Computed values

| Formula | Space group | System | Theory | Remark | ΔQ in the one-dimensional configuration coordinate diagram (0/-1) [amu^½ Å] | Maximum displacement of any atom between the q = 0 and q = -1 geometries [Å] |
|---|---|---|---|---|---|---|
| HfO$_{2}$ | Pca2$_{1}$, #29 | Lu-on-Hf substitution, total magnetization (μB): 1 for q = 0, 0 for q = -1 | HSE06 | the same atoms are lower as another defect | 3.24 | 0.19 |